Simulation summary

[DFT-r2SCAN] Al₂SiTe (space group Pna2₁, orthorhombic): computed band gap = 1.33 eV
[DFT-HSE06] diamond-cubic germanium (space group Fd3̄m, cubic): computed band gap = 0.77 eV